Li2BrI (Cm), substitutional Se on the Br site (Se_Br) (site 1 of 2), 1-in-12 replacement | GGA-PBEsol | net spin moment of the cell 1 μB | largest spin moment on one atom 0.489 μB
sodium yttrium thallium bromide Na2YTlBr6 (R3), substitutional Pb on the Tl site (Pb_Tl), 1-in-4 replacement | r²SCAN+rVV10 | net spin moment of the cell 1 μB | largest spin moment on one atom 0.405 μB
rocksaline MoMgN2, substitutional La on the Mo site (La_Mo), 1-in-8 replacement | DD-PBE0 (remark: doubtful: the moment doesn't fit the electron count, so bands are partly filled on this k-mesh) | net spin moment of the cell 2.333 μB | largest spin moment on one atom 0.470 μB
TaK3SeTe3 (R3m), substitutional Sb on the Te site (Sb_Te), 1-in-12 replacement | DFT-LDA (remark: doubtful: the moment doesn't fit the electron count, so bands are partly filled on this k-mesh) | net spin moment of the cell 0.751 μB | largest spin moment on one atom 0.422 μB
chalcopyrite magnesium silicon phosphide (I-42d), substitutional Ru on the Mg site (Ru_Mg), 1-in-10 replacement | r²SCAN+rVV10 | net spin moment of the cell 2 μB | largest spin moment on one atom 1.085 μB
rubidium nickel fluoride Rb2NiF5 (P4/mmm), neutral F self-interstitial (F_i), 32 atoms per supercell | MS1 (remark: doubtful: the moment doesn't fit the electron count, so bands are partly filled on this k-mesh) | net spin moment of the cell 3.181 μB | largest spin moment on one atom 0.790 μB
AsOF (P21/c), substitutional Ge on the As site (Ge_As), 1-in-8 replacement | rVV10 | net spin moment of the cell 1 μB | largest spin moment on one atom 0.167 μB
MnGa intermetallic (R-3m), substitutional Si on the Ga site (Si_Ga) (site 1 of 3), 1-in-13 replacement | AM05 (remark: doubtful) | net spin moment of the cell 30.11 μB
B1 strontium oxide, substitutional Lu on the Sr site (Lu_Sr), 1-in-16 replacement | HSE (remark: doubtful) | net spin moment of the cell 0.000 μB | largest spin moment on one atom 0.000 μB
Sn5Ge5Si2 (P3m1), Al substituting for Ge (site 1 of 5), 1 in 15 | HSE (remark: doubtful) | net spin moment of the cell 0.500 μB | largest spin moment on one atom 0.036 μB
Zr2Hf2S7Se (P3m1), substitutional P on the S site (P_S) (site 1 of 7), 1-in-28 replacement | r²SCAN-L (remark: doubtful: the moment doesn't fit the electron count, so bands are partly filled on this k-mesh) | net spin moment of the cell 0.559 μB | largest spin moment on one atom 0.105 μB
ScGaO3 (R3), Ti substituting for Sc (site 1 of 2), 1 in 8 | r²SCAN | net spin moment of the cell 1 μB | largest spin moment on one atom 0.653 μB
Y2Si2O7 (P21/m), Fe substituting for Si (site 1 of 2), 1 in 8 | PBEsol+U | net spin moment of the cell 4 μB | largest spin moment on one atom 3.284 μB
silver titanium selenide Ag4TiSe4 (I-42m), substitutional vanadium on the Ti site, 1-in-4 replacement | r²SCAN+D3(BJ) | net spin moment of the cell 1 μB | largest spin moment on one atom 1.161 μB
theta-alumina (C2/m), substitutional H on the O site (H_O) (site 1 of 3), dopant: H, 4.17% | r²SCAN | net spin moment of the cell 1 μB | largest spin moment on one atom 0.086 μB
yttrium nickel oxide Y2Ni2O7 (Fd-3m), neutral O vacancy (V_O) (next to 4 Y), 44 atoms per supercell | optPBE-vdW (remark: doubtful: the moment doesn't fit the electron count, so bands are partly filled on this k-mesh) | net spin moment of the cell 1.391 μB | largest spin moment on one atom 0.101 μB
HgCuAgSiSe4 (I-4), substitutional In on the Hg site (In_Hg), 1-in-4 replacement | r²SCAN+D3(BJ)-ATM (remark: doubtful) | net spin moment of the cell 0.411 μB | largest spin moment on one atom 0.090 μB
Cs3PS3 (R3m), neutral P on the S site (P_S), 28 atoms per supercell | r²SCAN+rVV10 | net spin moment of the cell 1 μB | largest spin moment on one atom 0.177 μB
lead germanate (P3), substitutional Sb on the Pb site (Sb_Pb) (site 7 of 9), 1-in-15 replacement | r²SCAN+rVV10 | net spin moment of the cell 1 μB | largest spin moment on one atom 0.023 μB
OsCd2C6N6 (P-31m), S substituting for N, 1 in 18 | r²SCAN | net spin moment of the cell 1 μB | largest spin moment on one atom 0.332 μB
pyrite-type PbO2 (Pa-3), Mg substituting for Pb, 25% Mg | GGA-PBEsol | net spin moment of the cell 2 μB | largest spin moment on one atom 0.321 μB
scheelite-type calcium molybdate (I41/a), substitutional Co on the Ca site (Co_Ca), dopant: Co, 25% | PBEsol+U | net spin moment of the cell 3 μB | largest spin moment on one atom 2.721 μB
thortveitite-type Sc2Ge2O7 (C2/m), P substituting for O (site 2 of 3), 1 in 21 | TASK | net spin moment of the cell 1 μB | largest spin moment on one atom 0.395 μB
strontium copper fluoride Sr2CuF6 (Cmce), neutral F vacancy (V_F) (3-fold site), 36 atoms per supercell | GGA-PBEsol | net spin moment of the cell 3 μB | largest spin moment on one atom 0.668 μB